Q: What does r²SCAN+rVV10 give for Tl3SbTe3 (P213)?
A: The average volume per atom is 35 A^3/atom.